Calculations on LiBa$_4$B$_3$N$_6$ (Im$\bar{3}$m, #229) with r2SCAN meta-GGA yield a cell volume per atom of 17.3 Å³ per atom.
Calculations on NiAlSi2 (R-3m) with r2SCAN+rVV10 yield a cell volume per atom of 15.1 Å³ per atom.
With r2SCAN meta-GGA, we obtain for the sodium lead oxide Na$_2$Pb$_2$O$_5$ (Cmcm, #63) (temperature: 300) a κ$_L$ along c at room temperature (r2SCAN-BTE) of 2.27 W m-1 K-1.
Calculations on AlSbSe$_3$ (Cmc2$_1$, #36) with DD-RSH-CAM with spin-orbit coupling yield a computed energy band gap of 2.04 eV.